Computed values

With PBEsol, we obtain for Co2IrAl [Immm] a formation energy of -0.25 eV per atom.
Calculations on AgCaP [P-62m, #189] with PBEsol yield a formation energy of -0.81 eV per atom.
Calculations on VRuO3 [R3c, #161] with PBEsol yield a formation energy of -1.68 eV per atom.
Calculations on Ag2Cl3 [R-3c, #167] with SevenNet-l3i5 (machine-learned potential) yield a formation energy of -0.44 eV per atom.